crystal, symmetry, case, theory, N(E) within ~0.4 eV of E_F [states/eV per atom]
Ta2Pd9Zn, P4/mmm, "neutral antisite Zn on the Pd sublattice (site 2 of 4), 24-atom simulation cell", HSE06, 0.426
BaMg2Si2, I4/mmm, "Al substituting for Mg, 1 in 10", HISS, 0.229